Calculated properties

Formula; Case; Functional; Remark; Gibbs energy of the product complex relative to the separated reactants (25 °C) [kJ/mol]
Si-O bond breaking by HF(aq) in SiO₂ modeled as a Si(OH)₂F-OSi(OH)₃ cluster; 4 further explicit waters, etchant at 1 mol/L, associative path; ωB97M-V/SMD//B3LYP-D4; this method missed its lab check; 10.2